Computed values

Within r2SCAN, orthorhombic Y<sub>5</sub>RhPt<sub>2</sub> [Pbam, orthorhombic] is found to have a shortest Y–Rh distance of 2.73 Å and a shortest Y–Pt distance of 2.98 Å.